DFT results

According to r²SCAN on HSE06 geometries, the complex formed by a single vacancy and substitutional Ga in Si (charge 0, spin 1/2, about Cs symmetry, nucleus: Si with 4 Si at 2.36 Å, 5.92 Å from the atom with the most spin) (remark: the isotropic part lacks core polarization) has a ²⁹Si Fermi contact term of -11.7 MHz and an anisotropic ²⁹Si hyperfine constant b (A∥ = a + 2b) of -1.55 MHz.